Calculated properties

DFT (r2SCAN) gives the tetragonal Ti₄Nb₄Zn(100) surface (#139) (9.4 Å slab) a surface energy of 2.18 J/m2.

DFT-PBEsol gives the (010) surface of ScBi2S4Cl (C2/m) (7.8 Å film) a surface energy of 0.50 J/m2.

MEAM (force field) predicts that the tetragonal Co₂Fe(101) surface (#140) (3.4 Å slab) has a surface energy of 1.62 J/m2.

DFT (r2SCAN) predicts that the tetragonal ordered Ba₀.₅Sr₀.₅Te(110) surface (#123) (6.8 Å slab) has a surface energy of 0.29 J/m2.

MACE-MPA-0 (machine-learned potential) predicts that the rhombohedral Ti₂Cr₂CN₃(112̄0) surface (#166) (7.4 Å slab) has a surface energy of 2.24 J/m2.

DFT (r2SCAN) gives the (010) surface of TaNb2W2Mo (Cmmm) (11.4 Å film) a surface energy of 2.79 J/m2.

DFT-PBEsol predicts that the (001) surface plane of celestine (strontium sulfate) (#62) (3.4 Å slab) has a surface energy of 0.43 J/m2.

DFT (r2SCAN) predicts that the anti-CdI2-type CTa₂(112̄0) surface (7.7 Å slab) has a surface energy of 3.69 J/m2.

PET-OMAD-S (machine-learned potential) gives the cubic Ba₂AuCu(110) surface (#225) (11.0 Å slab) a surface energy of 0.35 J/m2.

PET-OMat-S (machine-learned potential) gives the hexagonal Mg₂Rh(101̄0) surface (#189) (6.5 Å slab) a surface energy of 1.17 J/m2.

vdW-DF3-opt2 gives the orthorhombic Al₂GeO₅(001) surface (#63) (4.7 Å slab) (remark: doubtful: it includes the strain energy of another functional's geometry) a surface energy of 1.90 J/m2.

DFT-PBEsol predicts that the (010) surface plane of orthorhombic zinc metatitanate (ZnTiO₃) (#36) (13.7 Å slab) has a surface energy of 0.51 J/m2.